{"formula": "WTaZrC₃", "sg": "P3̄m1, trigonal", "case": "uniaxial [11̄00] strain of -1.6%", "xc": "GGA-PBEsol", "a [Å]": 3.129, "cell length c [Å]": 15.57, "calculated density [g/cm³]": 12.26, "mean nearest-neighbor separation [Å]": 2.207, "minimum first-shell coordination distance d_min of Ta [Å]": 2.210, "longest Ta–X distance (X = first-shell neighbor) [Å]": 2.230}
{"formula": "Sn₂AuPd", "sg": "P3̄m1, trigonal", "case": "uniaxial [0001] strain of +2%", "xc": "GGA-PBEsol", "a [Å]": 4.131, "cell length c [Å]": 5.701, "calculated density [g/cm³]": 10.66, "mean nearest-neighbor separation [Å]": 2.758, "minimum first-shell coordination distance d_min of Pd [Å]": 2.738, "longest Pd–X distance (X = first-shell neighbor) [Å]": 2.851}
{"formula": "In₂Co₉Ho", "sg": "P4/mbm, tetragonal", "xc": "GGA-PBE", "a [Å]": 8.218, "cell length c [Å]": 4.855}
{"formula": "Si₃Ge₅", "sg": "Pmm2, orthorhombic", "case": "(100) biaxial strain, ε = +1.5%", "xc": "r2SCAN meta-GGA", "a [Å]": 3.924, "lattice constant b [Å]": 8.010, "cell length c [Å]": 5.650, "calculated density [g/cm³]": 4.183, "mean nearest-neighbor separation [Å]": 2.415, "minimum first-shell coordination distance d_min of Ge [Å]": 2.415}
{"formula": "AgV₂SrO₆", "sg": "Cmmm, orthorhombic", "xc": "PBE+U", "a [Å]": 7.681, "lattice constant b [Å]": 7.691, "cell length c [Å]": 3.876}
{"formula": "EuBi2S4", "sg": "Pnma", "xc": "PBE+U", "a [Å]": 12.41, "lattice constant b [Å]": 4.057, "cell length c [Å]": 14.72}
{"formula": "Cd₅S₃Se₂", "sg": "R3m, rhombohedral", "case": "uniaxial [0001] strain of +0.75%", "xc": "GGA-PBEsol", "a [Å]": 4.186, "cell length c [Å]": 51.82, "calculated density [g/cm³]": 5.172, "mean nearest-neighbor separation [Å]": 2.558, "minimum first-shell coordination distance d_min of S [Å]": 2.528, "longest S–X distance (X = first-shell neighbor) [Å]": 2.548}
{"formula": "PZT 50/50", "sg": "Amm2, orthorhombic", "xc": "GGA-PBEsol", "a [Å]": 4.021, "lattice constant b [Å]": 8.008, "cell length c [Å]": 8.367, "calculated density [g/cm³]": 8.006, "mean nearest-neighbor separation [Å]": 2.039}